Computed values

Crystal, Symmetry, Theory, Result
YNi₂Al₅, I4/mmm, r2SCAN, interband ε2 (0.5 eV) 61; interband ε2 (0.75 eV) 33; interband ε2 (1 eV) 18; interband ε2 (1.25 eV) 17; interband ε2 (1.5 eV) 16; interband ε2 (2 eV) 16
Au₄Zn₃, Im3̄m, r2SCAN, states at Fermi level with spin-orbit coupling 0.30 per eV per atom
SrLaCuSe₃, Cmcm, r2SCAN+rVV10, formation energy -1.82 eV per atom
Y₆GeSb₂Se₃, C2/m, r2SCAN+rVV10, states at Fermi level with spin-orbit coupling 0.29 per eV per atom
RuRh₅, Cmmm, r2SCAN, absorption of a small sphere in water (400 to 700 nm) 5.9 μm²/μm³; absorption of a small sphere in water (700 to 1350 nm) 1.4 μm²/μm³
Rb₂NpO₂Cl₄, C2/m, r2SCAN+U, formation energy -2.34 eV per atom
LiGeSbTe3, P3m1, r2SCAN+rVV10, field gradient's asymmetry (Sb) 0.00; quadrupole coupling size (Sb) 36.5 MHz; highest NQR line (Sb) 10.9 MHz
RhO₂, Pa3̄, r2SCAN, reflectance (450 nm) 29 %; reflectance (550 nm) 27 %; reflectance (633 nm) 27 %; reflectance (650 nm) 27 %